DFT results

Task: estimate the r²SCAN result for orthorhombic BaYO4B in Ama2.
Answer: magnetic moment per atom 0.0 μ_B/atom

Q: What does r²SCAN+U give for trigonal V2In4Fe8SrO24 in P-3m1?
A: The magnetic moment per atom is 0.0 μ_B/atom.

Q: What does r²SCAN give for trigonal Pt5NiK3 in P-3m1?
A: The magnetic moment per atom is 0.0 μ_B/atom.

Q: What does r²SCAN+U+rVV10 give for orthorhombic Mg2O5S in Pnma?
A: The magnetic moment per atom is 0.0 μ_B/atom.

Task: estimate the r²SCAN result for B20 NiSi in P213.
Answer: magnetic moment per atom 0.0 μ_B/atom

Task: estimate the r²SCAN result for CoTi2WN5 in Cmc21.
Answer: magnetic moment per atom 0.0 μ_B/atom

Task: estimate the r²SCAN+rVV10 result for hexagonal V2MgSe3 in P63/mcm.
Answer: magnetic moment per atom 0.0 μ_B/atom

Task: estimate the r²SCAN result for triclinic TaAgS3 in P-1.
Answer: magnetic moment per atom 0.0 μ_B/atom